With r²SCAN on r²SCAN+rVV10 geometries, we obtain for a surface Hf atom (bonded to 5 O, and to O of the adsorbate; 1.8 Å below the adsorbate-free surface's top heavy atom) beside reacted acetylacetone (enol) (split into C5H7O2 (on Hf) and H (on O)) on pristine am-HfO2 surface (coverage 0.84 per nm²) (remark: one small patch, and a learned potential made the glass; other products may be lower) a Hf Bader charge (ground state) of 2.66 e and a net Bader charge of the core-ionized hafnium atom, core-hole charge included of 2.79 e.